| crystal | case | functional | remark | quadrupole coupling C_Q of ⁶⁷Zn [MHz] |
|---|---|---|---|---|
| InGaZnO4 in a low-density amorphous state at 5.53 g/cm³ | Zn atom (bonded to 5 O; to 3 O without the defect; 2.60 Å from the defect) at interstitial H (charge +1; as a hydroxyl; nearest metals Ga at 2.3 Å, Zn at 2.6 Å, Zn at 2.9 Å, Zn at 3.6 Å and Zn at 3.6 Å) | LAK on r2SCAN geometries | such values missed their lab check; a learned potential made the glass; includes a lasting rearrangement of the glass | 30.8 |